DFT results

Crystal  Space group  System  Method  Remark  Result
CsNa₃Li₁₂Si₄O₁₆(001) surface  I4/m, tetragonal  -  r2SCAN meta-GGA  -  ionization potential 4.83 eV
B1 barium oxide  -  -  r2SCAN meta-GGA  -  depth of the self-trapped hole's level 1.07 eV; hole self-trapping energy 0.15 eV
NaFeN  P6₃mc, hexagonal  -  r2SCAN meta-GGA  -  bulk modulus 62 GPa
Au₂Sb₃  R3̄m, rhombohedral  -  r2SCAN+D4  -  shear modulus 26 GPa; Young's modulus 71 GPa
defect chalcopyrite mercury indium selenide(110) surface  -  -  r2SCAN+rVV10  may be polar  surface energy 0.59 J/m²
Tl8MgSn7P8S32  P1  -  HSEsol  -  calculated band gap 2.27 eV
Sc₄As₃Se  Cmmm, orthorhombic  -  r2SCAN+rVV10  -  net magnetic moment 0.00 μB per atom
Zr₂NiGe₂(201̄) surface  C2/m, monoclinic  spin-unpolarized  DFT-LDA  -  work function 3.53 eV